Computed values

Crystal, System, Method, Remark, Initial-state In 1s binding energy relative to the average for indium in the defect-free film [eV], "Initial-state contribution to the In 1s binding energy shift, referenced to the same atom with no defect present [eV]"
a-InGaZnO4 (cooling rate 270 K/ps), "In atom (bonded to 4 O; 3.52 Å from the defect) at an O vacancy (charge 0; the missing O was bonded to 2 In, 1 Ga and 1 Zn; nearest metals Zn at 1.8 Å, In at 1.9 Å, In at 2.7 Å, Ga at 3.3 Å and Ga at 3.5 Å)", r2SCAN meta-GGA, not checked against measurements; a learned potential made the glass; includes a lasting rearrangement of the glass; with the core hole its sign may differ, -0.03, -0.08